{"formula": "(CH3)2NNH2 adsorbed on Ru(0001) precovered with 1.3 dmpd per nm²", "case": "1.59 nm² cell, dmpd: 2,4-dimethylpentadienyl", "xc": "r2SCAN+rVV10//rev-vdW-DF2", "remark": "the same calculation in rev-vdW-DF2 missed its lab check on clean surfaces", "surface binding energy of the adsorbate, E_b (negative if bound) [eV]": -1.69}
{"formula": "Sn", "sg": "#141", "case": "white-tin-type structure, in shear on (010) along [100], other stresses relaxed", "xc": "RPBE", "shear stress based on instantaneous area at a shear strain γ of 1.4% [GPa]": 0.29, "shear stress based on instantaneous area at a shear strain γ of 3.5% [GPa]": 0.70, "shear stress based on instantaneous area at a shear strain γ of 4.4% [GPa]": 0.86, "shear stress based on instantaneous area at a shear strain γ of 4.8% [GPa]": 0.93}
{"formula": "a-InGaZnO4 (6.9 OH/nm²)", "case": "band of the Si-Cl stretch of Cl bonded to Si (mixed with the Si-Si stretch of Si bonded to three Cl and Si; the higher in wavenumber of 2 such; one mode per cell) at the reacting site after the step O-Si(SiCl3)Cl2* + H2O → O-Si(SiCl3)Cl(OH)* + HCl (earlier: Si2Cl6 binds at O-H and loses Cl as HCl; SiCl3 = trichlorosilyl), 1.2 nm² cell", "xc": "rev-vdW-DF2", "remark": "not checked against measurements; one small patch, and a learned potential made the glass; the product may have lower forms", "per-cell infrared absorption intensity for light polarized normal to the surface [km/mol]": 5.6}
{"formula": "one N atom on free-standing graphene with a four-atom hole (one C and its three neighbours)", "xc": "rev-vdW-DF2 on r2SCAN+rVV10 geometries", "remark": "barely checked against measurements", "binding energy E_b at the lowest-energy site (with respect to the isolated atom, positive for binding) [eV]": 7.95, "adsorption energy referenced to ½ N2, at the deepest site [eV]": -2.84, "energy relative to an adatom on the pristine sheet, at its deepest site [eV]": -7.17}
{"formula": "amorphous In-Ga-Zn oxide (In:Ga:Zn = 1:3:6)", "case": "O atom (neighbours Zn at 1.85 Å (which has 3 O), Zn at 1.98 Å (5 O), In at 2.17 Å (4 O); 2.78 Å from the defect) at an O vacancy holding one H (charge 0; as H on metal; the missing O was bonded to 1 In, 1 Ga and 2 Zn; nearest metals Ga at 1.9 Å, Zn at 2.0 Å, Zn at 2.3 Å, In at 2.8 Å and Ga at 3.6 Å)", "xc": "HSE06 on r2SCAN geometries", "remark": "a learned potential made the glass; it may ionize in a larger cell; this form is never the stable one in HSE06", "s-projected atomic spin population (PAW sphere) [electrons]": 0.009, "spin-up minus spin-down p occupancy of the atom's PAW sphere [electrons]": 0.054}
{"formula": "the aqueous cleavage of the Ge-O bond of Ge(OH)3-OSiH3 (a cluster model of SiGe's oxide) by OH⁻", "case": "no further explicit waters, etchant at 1 mol/L, associative path", "xc": "DLPNO-CCSD(T)/CBS//B3LYP-D4 plus ωB97M-V/SMD solvation", "remark": "this method missed its lab check; with so few waters the barrier may be far off", "ΔG‡ at 25 °C (maximum rise in G from the reactants or any prior minimum) [kJ mol⁻¹]": 50.2, "decadic logarithm of the Eyring–Polanyi rate per bond in s⁻¹ at 25 °C with etchant at 1 mol dm⁻³": 4.0}
{"formula": "amorphous In-Ga-Zn oxide (In:Ga:Zn = 2:3:1)", "case": "O atom (bonded to 1 In and 2 Ga; 2.97 Å from the defect) at an O vacancy with one H 2.5 Å away (charge -1; as H on metal; the missing O was bonded to 2 Ga and 1 Zn; the metals nearest to the vacant site are Ga at 1.4 Å, Zn at 1.6 Å, Ga at 2.9 Å, Ga at 3.4 Å and Zn at 3.4 Å)", "xc": "HSE06 on r2SCAN geometries", "remark": "such values missed their lab check; a learned potential made the glass; metals trap two of the electrons, and in HSE06 such forms are almost never as stable as charge +1", "C_Q(¹⁷O) [MHz]": 5.58}
{"formula": "hydroxylated monoclinic HfO2(001), with 7.6 bridging OH per nm²", "case": "surface Hf atom (bonded to 6 O, and to Cl of the adsorbate; 1.1 Å below the adsorbate-free surface's top heavy atom; Hf-O 1.96 to 2.26 Å, Hf-adsorbate Cl 2.83 Å) beside intact adsorbed SiCl4, coverage 0.95 per nm²", "xc": "r2SCAN on r2SCAN+rVV10 geometries", "ground-state q_Bader(Hf) [e]": 2.62, "Bader charge of Hf with the core hole (hole charge included) [e]": 2.76}
{"formula": "a-InGaO (In:Ga = 3:1)", "case": "In atom (with a share of the trapped electrons; neighbours O at 2.04, 2.23, 2.25, 2.37 and 2.39 Å; nearest metal In at 2.87 Å; 1.96 Å from the defect) at an O vacancy (charge 0; the missing O was bonded to 3 In and 1 Ga; nearest metals In at 1.8 Å, In at 2.0 Å, Ga at 2.1 Å, In at 2.7 Å and Ga at 3.7 Å)", "xc": "LAK on r2SCAN geometries", "remark": "such values missed their lab check, which had only other elements; a learned potential made the glass; it may ionize in a larger cell", "indium-115 quadrupolar coupling C_Q [MHz]": -298, "asymmetry parameter η of the electric field gradient tensor": 0.50}
{"formula": "zinc-blende InP", "sg": "F-43m", "case": "P on In's site next to P on In's site, charge -1, spin 1/2, about C1 symmetry, nucleus: In with 4 P at 2.55 to 2.58 Å, 3.83 Å from the atom with the most spin", "xc": "HSE06", "remark": "this charge is never the stable one; the isotropic part lacks core polarization", "principal ¹¹⁵In hyperfine coupling constant of smallest magnitude [MHz]": 174, "indium-115 hyperfine tensor eigenvalue with the second-largest absolute value [MHz]": 177, "¹¹⁵In HFC tensor principal value of greatest magnitude [MHz]": 193}
{"formula": "amorphous In2O3", "case": "O atom (of a hydroxyl; neighbours In at 2.10 Å (which has 5 O), In at 2.27 Å (6 O); H at 0.981 Å; 0.98 Å from the defect) at interstitial H (charge +1; as a hydroxyl; nearest metals In at 2.6 Å, In at 2.6 Å, In at 2.6 Å, In at 2.7 Å and In at 2.8 Å)", "xc": "LAK on r2SCAN geometries", "remark": "such values missed their lab check; a learned potential made the glass", "C_Q(¹⁷O) [MHz]": -5.69, "asymmetry parameter η of the electric field gradient tensor": 0.38}
{"formula": "bare θ-TaN(0001), ending in Ta", "case": "Si atom (in C4H12NSi; bonded to N and 2 C, and to 2 Ta of the surface) of reacted SiMe3(NMe2) (split into C4H12NSi (on Ta), CH2 (on Ta) and H (on Ta)), coverage 1.12 per nm²", "xc": "PBEsol ΔSCF on r2SCAN+rVV10 geometries", "remark": "its lab check passed, but had no case like this; the surface is metastable, as it has a lower form; other products may be lower", "binding energy of the Si 2p3/2 photoemission line (zero at the Fermi level, calibrated using one measured line) [eV]": 100.19}
{"formula": "Li in place of Al at the 180° domain wall on (10-10) in wurtzite AlN", "case": "the zigzag inversion boundary IDB*, charge -2, one defect per 185 Å² of wall, wall moving held flat", "xc": "r2SCAN+rVV10", "remark": "not checked against measurements", "pristine-wall migration barrier for the same area of wall [eV]": 6.034}
{"formula": "adsorbate-free Al(111) surface", "case": "ordered monolayer of the thiol C4H10S (R-SH → RS* + ½ H2, R = butyl), 4.15 molecules per nm², 2 per cell", "xc": "rev-vdW-DF2", "tail gauche bond count [per cell]": 0, "mean molecule–substrate bond count [per molecule]": 2, "average adsorbate–substrate bond length d(S–Al) [Å]": 2.46}
{"formula": "a-InGaO (In:Ga = 1:5)", "case": "O atom (bonded to 2 In and 2 Ga; 3.71 Å from the defect) at interstitial H (charge -1; as H on metal; nearest metals Ga at 1.5 Å, In at 2.2 Å, Ga at 2.7 Å, Ga at 3.1 Å and Ga at 3.2 Å)", "xc": "HSE06 on r2SCAN geometries", "remark": "such values missed their lab check; a learned potential made the glass; usually not the lowest form at this charge", "C_Q(¹⁷O) [MHz]": -1.73}
{"formula": "(10-10)-oriented GaN functionalized with a single NH2 at every surface Ga site and a single H at every surface N site", "case": "reaction N-H* + WF6 → N-WF5* + HF (first ligand exchange), 0.99 nm² cell", "xc": "r2SCAN+rVV10", "remark": "other bonds change too", "TS bond length of the new W-N bond [Å]": 1.84, "TS bond length of the scissile N-H bond [Å]": 1.25, "TS bond length of the scissile W-F bond [Å]": 2.35, "lower bound on the imaginary frequency of the transition state [cm^-1]": 750}
{"formula": "a-GaZnO (Ga:Zn = 1:2)", "case": "O atom (bonded to 4 Zn; 3.41 Å from the defect) at an O vacancy (charge +2; the missing O was bonded to 1 Ga and 2 Zn; nearest metals Zn at 1.7 Å, Ga at 2.6 Å, Zn at 3.1 Å, Zn at 3.2 Å and Ga at 3.3 Å)", "xc": "LAK on r2SCAN geometries", "remark": "such values missed their lab check; a learned potential made the glass", "C_Q(¹⁷O) [MHz]": -2.26}
{"formula": "B diffusing along the Σ7 (321) grain boundary with symmetric tilt about [-111] in face-centred cubic Ir", "xc": "GGA-PBEsol", "remark": "the same calculation in r2SCAN missed its lab check", "segregation energy from the Ir lattice interior, most stable bulk site as reference (negative = stable segregation) [eV]": -1.86}
{"formula": "amorphous 3:1:1 indium-gallium-zinc oxide", "case": "O atom (bonded to 1 In, 2 Ga and 1 Zn at 1.86 to 2.30 Å), defect-free, quenched sample 7", "xc": "r²SCAN", "remark": "such values missed their lab check; a learned potential made the glass; the sign means little, as η is near 1", "C_Q(¹⁷O) [MHz]": 3.36, "asymmetry parameter η of the electric field gradient tensor": 0.99}
{"formula": "amorphous 1:4:1 indium-gallium-zinc oxide", "case": "Ga atom (bonded to 5 O; 3.73 Å from the defect) at an O vacancy (charge +2; the missing O was bonded to 3 Ga; nearest metals Ga at 2.4 Å, Ga at 2.7 Å, Ga at 2.9 Å, Ga at 3.3 Å and Ga at 3.5 Å)", "xc": "r²SCAN", "remark": "not checked against measurements; a learned potential made the glass; without the cell's charged background, about 0.2 eV higher per unit of positive charge; with the core hole its sign may differ", "Ga 1s binding energy shift in the initial-state approximation, relative to the Ga mean in the pristine film [eV]": -0.50, "initial-state ΔBE(Ga 1s) vs. the same atom without the defect [eV]": -0.05}
{"formula": "Co(EtCp)2 adsorbed on Si-terminated CoSi2(111) precovered with 16.1 Si per nm²", "case": "1.49 nm² cell", "xc": "RPBE//rev-vdW-DF2", "remark": "the same calculation in rev-vdW-DF2 missed its lab check on clean surfaces", "surface binding energy of the adsorbate, E_b (negative if bound) [eV]": -0.39}
{"formula": "V at an Ru site in a-Ru50Zr50", "case": "mean over sites", "xc": "PBEsol on r2SCAN geometries", "remark": "not checked against measurements; a learned potential made the glass", "substitution energy relative to bulk V and bulk Ru [eV]": 0.87}
{"formula": "amorphous 2:1:3 indium-gallium-zinc oxide", "case": "O atom (bonded to 1 In, 1 Ga and 2 Zn; 3.19 Å from the defect) at an O vacancy holding one H (charge +1; as H on metal; the missing O was bonded to 3 In and 1 Zn; nearest metals In at 2.0 Å, Zn at 2.3 Å, In at 2.4 Å, In at 2.5 Å and Zn at 2.8 Å)", "xc": "r²SCAN", "remark": "not checked against measurements; a learned potential made the glass; without the cell's charged background, about 0.2 eV higher per unit of positive charge; with the core hole its sign may differ", "O 1s binding energy shift in the initial-state approximation, relative to the O mean in the pristine film [eV]": -0.12, "initial-state ΔBE(O 1s) vs. the same atom without the defect [eV]": 0.14}
{"formula": "bilayer of SnSSe (S-Sn-Se from the bottom) with its upper layer shifted 5/12 of the cell's long diagonal from AbC CbA stacking", "case": "sites lettered from the bottom, anions in capitals, AbC AcB is at 1/3", "xc": "r2SCAN+rVV10", "remark": "not checked against measurements", "energy referenced to the AbC AcB stacking order [meV per unit cell]": 9.06, "spacing of the atomic planes bounding the van der Waals gap [Å]": 3.184, "potential step ΔV (upper minus lower vacuum) [mV]": 560.4}